Calculated properties

NiPS(010) slab in Pca21, slab thickness = 11.0 Å; LDA (remark: doubtful: it includes the strain energy of another functional's geometry); E_surf 0.65 J m⁻²
LaAgCu in C2/m, (100) surface, 8.1 Å film; HSEsol (remark: doubtful: it includes the strain energy of another functional's geometry); E_surf 1.25 J m⁻²
HfCo6Si6(10-11) slab in P6/mmm, slab thickness = 7.3 Å; PBEsol; E_surf 2.32 J m⁻²
LaTaN2O(010) slab in Pmc21, slab thickness = 11.3 Å; HSE06; E_surf 1.63 J m⁻²
InCrO3 in Pnma, (100) surface, 10.7 Å film; HSE06 (remark: not the ground state); E_surf 1.58 J m⁻²
BaAu2Ga2(100) slab in I4/mmm, slab thickness = 6.8 Å; HSE06 (remark: doubtful: it includes the strain energy of another functional's geometry); E_surf 0.74 J m⁻²
NiCu4(110) slab in I4/m, slab thickness = 4.0 Å; HSE06 (remark: doubtful: it includes the strain energy of another functional's geometry); E_surf 1.59 J m⁻²
PdGa3(100) slab in Cmcm, slab thickness = 6.8 Å; PET-MAD-S 1.6 (machine-learned potential); E_surf 0.92 J m⁻²
Sc3RhAu2(110) slab in P4/mmm, slab thickness = 9.3 Å; r²SCAN+SOC; E_surf 1.27 J m⁻²
TaCo4Ga3(100) slab in I4/mmm, slab thickness = 10.2 Å; r²SCAN+rVV10; E_surf 2.27 J m⁻²
Sr2SiO4(001) slab in Fddd, slab thickness = 12.9 Å; SevenNet-l3i5 (machine-learned potential); E_surf 0.69 J m⁻²
Fr2PdH6(110) slab in Fm-3m, slab thickness = 12.8 Å; MS1 (remark: doubtful: it includes the strain energy of another functional's geometry); E_surf 0.15 J m⁻²